formula	symmetry	case	theory	remark	E_surf [J m⁻²]
La2Ni2AsP	P-6m2	(11-20) surface, 4.1 Å film	r²SCAN	-	1.29
PdCrO4	I41md	(100) surface, 9.5 Å thick	HSE	doubtful: it includes the strain energy of another functional's geometry	0.88
ZrTa5Mo6	Immm	(001) surface, 20.4 Å thick	BLYP	doubtful: it includes the strain energy of another functional's geometry	2.15
9R elemental lithium	R-3m	(0001) surface, 7.4 Å thick	MEAM (force field)	-	0.37
VRuAg2	P4/nmm	(101) surface, 8.6 Å thick	HSE	doubtful: it includes the strain energy of another functional's geometry	1.79
Hf2Au2In	P42/mnm	(100) surface, 11.2 Å thick	vdW-DF-cx	doubtful: it includes the strain energy of another functional's geometry	2.18
Li2PtAl	F-43m	(110) surface, 10.6 Å film	HSE	doubtful: it includes the strain energy of another functional's geometry	1.08
MoNi2	I4/mmm	(001) surface, 5.4 Å thick	LDA	doubtful: it includes the strain energy of another functional's geometry	2.63
WPtNi	I4mm	(100) surface, 6.8 Å thick	MACE-MPA-0 (machine-learned potential)	-	2.44
BaGa	P63/mmc	(11-20) surface, 11.2 Å film	HSEsol	doubtful: it includes the strain energy of another functional's geometry	0.56
MnCo4	I4/m	(110) surface, 3.9 Å thick	GGA-PBEsol	-	3.18
Fe4Ni5	I4/mmm	(100) surface, 15.0 Å thick	EAM (force field)	-	2.00